barium strontium hafnium oxide BaSrHf2O6 in P4/mmm, P4/mmm-ordered, unlike-pair fraction 67% by GGA-PBE (remark: doubtful: it includes the strain energy of another functional's geometry) => total energy with respect to the P4/mmm configuration with 33% unlike-atom pairs 1.686 meV atom⁻¹